DFT results

| formula | space group | theory | remark | result |
|---|---|---|---|---|
| NbBSe | R-3m | DFT (r2SCAN) | - | computed E_gap 0.0 eV |
| YFeGa5 | P4/mmm | DFT-PBEsol | without LO-TO splitting | highest phonon wavenumber at q = 0 (without LO–TO splitting) 276 cm-1 |